DFT results

GGA-PBEsol predicts that a neutral missing germanium atom (VGe) in cubic Rb4GeS4 [P-43m] (supercell size: 36 atoms) has a total spin magnetic moment of the cell of 4 μ_B and a largest local spin magnetic moment μ_spin of 0.571 μ_B.

GGA-PBE gives a neutral phosphorus-on-indium antisite defect (PIn) (site 2 of 3) in monoclinic In3Ga4AlP8 [Pm] (supercell size: 32 atoms) a calculated largest E_g near the Fermi energy of 0.369 eV and a calculated energy gap between occupied and unoccupied states of 0.369 eV.

revPBE predicts that the (11-20) surface of FePd [R-3m] (9.5 Å film) has a net spin moment of 1.66 μB per atom.

PBE0 gives substitutional tin on the scandium site (SnSc) in rhombohedral scandium oxide (Sc2O3) [R-3c] (Sn doping level: 25%) a calculated largest E_g near the Fermi energy of 2.663 eV, a calculated energy gap between occupied and unoccupied states of 1.101 eV, a total spin magnetic moment of the cell of 0.994 μ_B and a largest local spin magnetic moment μ_spin of 0.362 μ_B. In experiments on undoped Sc2O3 (cubic, Ia-3), the band gap is 6.0 eV.

r²SCAN gives a (0 1 0)-oriented surface of orthorhombic HfNbO4 [Pmmn] (3.6 Å thick) an E_surf of 0.94 J/m^2.

HSE06@PBE predicts that monoclinic Hf2ZrSe6 [C2/m] has a calculated direct band gap of 1.262 eV.

vdW-DF2 gives Sn3PbSe4 [Pm-3m] a G_VRH of 23.88 GPa, a VRH Young's modulus of 59.67 GPa, an elastic stiffness c11 of 91.77 GPa, an elastic stiffness c12 of 13.68 GPa, an elastic stiffness c44 of 16.99 GPa and a Hill-averaged Poisson ratio of 0.249.

LDA gives a neutral hafnium-on-manganese antisite defect (HfMn) in rhombohedral MnHfO3 [R3c] (supercell size: 40 atoms) (remark: doubtful: the moment doesn't fit the electron count, so bands are partly filled on this k-mesh) a calculated largest E_g near the Fermi energy of 1.000 eV and a calculated energy gap between occupied and unoccupied states of 0.000 eV.

LDA gives a neutral missing nickel atom (VNi) in skutterudite-type nickel triphosphide (supercell size: 32 atoms) a N(E) within ~0.4 eV of E_F of 0.370 states/eV per atom.

GGA-PBE gives a neutral carbon interstitial defect (C_i) in alpha-aluminum (27-atom cell, chemical potentials of the pure elements) (remark: doubtful: it includes the strain energy of another functional's geometry) an E_f of 1.47 eV.

GGA-PBEsol gives a (1 1 0)-oriented surface of fluorite-type Al2Cu (4.1 Å thick) a work function φ of 4.48 eV.

r²SCAN gives a (1 0 0)-oriented surface of orthorhombic aluminum antimonide (AlSb) [Cmcm] (10.9 Å thick) a work function φ of 4.69 eV. Experimentally, AlSb (zincblende, F-43m) has a work function of 4.86 eV.